Calculated properties

GGA-PBEsol gives CaSn2S3 (P-3m1) a hole eff. mass (directional harmonic avg.) of 0.178 m₀, a G_H of 33.63 GPa, a VRH Young's modulus of 85.31 GPa, a C11 of 101.6 GPa and a C12 of 33.14 GPa.
r²SCAN gives AlY2LuO6 (P3m1) a hole eff. mass (directional harmonic avg.) of 1.059 m₀.
BLYP predicts that Na₂Pb₂Se₃ (C2/m) has a hole eff. mass (directional harmonic avg.) of 0.422 m₀.
optPBE-vdW gives ScSbTi4O11 (Cm) a hole eff. mass (directional harmonic avg.) of 1.884 m₀.
r²SCAN predicts that Ba₄PbSe₄Te (I4/m) (remark: doubtful) has a hole eff. mass (directional harmonic avg.) of 0.281 m₀.
r2SCAN+D3(BJ) gives ordered Cs₀.₇₅K₀.₂₅HO (P1) (remark: doubtful) a hole eff. mass (directional harmonic avg.) of 2.250 m₀.
r2SCAN+D3(BJ)-ATM predicts that MgLu2HfO6 (R-3) has a hole eff. mass (directional harmonic avg.) of 3.315 m₀.
r²SCAN predicts that LiSrSb (P4/nmm) has a hole eff. mass (directional harmonic avg.) of 0.306 m₀.
r²SCAN predicts that LiRbSe₂Zn (I4̄m2) (remark: doubtful) has a hole eff. mass (directional harmonic avg.) of 0.678 m₀.
GGA-PBEsol predicts that Cl₄LiMgNa (P2/m) (remark: doubtful) has a hole eff. mass (directional harmonic avg.) of 1.503 m₀.
GAM gives BaSrCdF6 (Imm2) a hole eff. mass (directional harmonic avg.) of 4.155 m₀.
MGGAC predicts that CsIrS2 (R-3m) has a hole eff. mass (directional harmonic avg.) of 0.977 m₀.
mBJ predicts that ordered Cs₀.₅Rb₀.₅VN₂ (F4̄3m) (remark: doubtful) has a hole eff. mass (directional harmonic avg.) of 0.363 m₀.
GGA-PBEsol gives Ba₂BrLuO₃ (P4/nmm) a hole eff. mass (directional harmonic avg.) of 1.442 m₀, a G_H of 35.24 GPa, a VRH Young's modulus of 89.00 GPa, a C11 of 130.8 GPa and a C12 of 58.60 GPa.
SG4 predicts that GeO₅Sb₂ (Cmc2₁) has a hole eff. mass (directional harmonic avg.) of 2.370 m₀.
GGA-PBEsol predicts that Br₄Cs₅H (C2/m) (remark: doubtful) has a hole eff. mass (directional harmonic avg.) of 1.993 m₀.
GGA-PBEsol predicts that Li5InO4 (P2/m) (remark: doubtful) has a hole eff. mass (directional harmonic avg.) of 1.802 m₀.
r²SCAN predicts that Ga4AlP3As2 (Imm2) has a hole eff. mass (directional harmonic avg.) of 0.309 m₀.
r²SCAN predicts that Cd₂PbSe₄Zn (I4̄2m) has a hole eff. mass (directional harmonic avg.) of 0.621 m₀ and a max. Γ phonon freq. (computed cell) of 196.5 cm-1.
GGA-PBEsol gives LuO₄Ta (I4̄m2) a hole eff. mass (directional harmonic avg.) of 2.558 m₀.
GGA-PBEsol predicts that Al2CN2O2 (P63/mmc) has a hole eff. mass (directional harmonic avg.) of 1.385 m₀.
AM05 gives MgAg2SiS4 (I-4) a hole eff. mass (directional harmonic avg.) of 1.125 m₀.
r2SCAN+D3(BJ) predicts that AgC₄N₄Ni (Cmcm) (remark: doubtful) has a hole eff. mass (directional harmonic avg.) of 2.861 m₀.
r²SCAN predicts that AgI₄Rb₂Tl (P2/m) (remark: doubtful) has a hole eff. mass (directional harmonic avg.) of 1.379 m₀.
revTPSS predicts that NaCuS (P-6m2) (remark: doubtful: the gap is so narrow that the bands may be inverted) has a hole eff. mass (directional harmonic avg.) of 0.426 m₀.
GLLB-SC predicts that BaTiN2 (P4/nmm) (remark: doubtful) has a hole eff. mass (directional harmonic avg.) of 0.919 m₀.
r²SCAN gives ordered SrTe₀.₂₅Se₀.₇₅ (P4/mmm) a hole eff. mass (directional harmonic avg.) of 0.431 m₀.
AK13 gives Cd₄Mg₃Se₂Te₅ (R3m) a hole eff. mass (directional harmonic avg.) of 0.527 m₀.
GGA-PBEsol predicts that Br₆NaRbTe (P312) (remark: doubtful) has a hole eff. mass (directional harmonic avg.) of 5.337 m₀.
r²SCAN predicts that ordered Ba₂SiSe₀.₅S₃.₅ (P1) has a hole eff. mass (directional harmonic avg.) of 0.807 m₀, a max. Γ phonon freq. (computed cell) of 534.0 cm-1 and a mixing enthalpy with respect to P21/m Ba₂SiSe₄ and P21/m Ba₂SiS₄ of 7.469 meV/atom.
mBEEF predicts that LiPPb (P4/nmm) has a hole eff. mass (directional harmonic avg.) of 0.156 m₀.
r2SCAN+D3(BJ) predicts that Br₂Cl₄Cs₂Sn (C2/m) (remark: doubtful) has a hole eff. mass (directional harmonic avg.) of 2.127 m₀.